Calculated properties

S substituting for Al at the coincidence interface of RuAl(110) with O-terminated α-quartz SiO2(0001), one solute atom per 1.26 nm², matched at 10:6 surface cells, rotated by 0°, SiO2 strained by 1.1% and -1%; PBEsol (remark: not checked against measurements; an idealized interface, with no sites tried inside the SiO2; the partner has distorted; the interface was relaxed in a higher electronic state; the solute relaxes over 1 Å off that site); minimum segregation energy over all sites, relative to a substitutional site in bulk RuAl (negative if bound): -1.06 eV